Calculations on the gas-phase dissociative electron attachment e⁻ + TiCl3(OiPr) → TiCl3 + OiPr⁻ with ωB97M-V//ωB97X-D3(BJ) (remark: not checked against measurements) yield a thermochemical threshold energy at 0 K of 2.23 eV.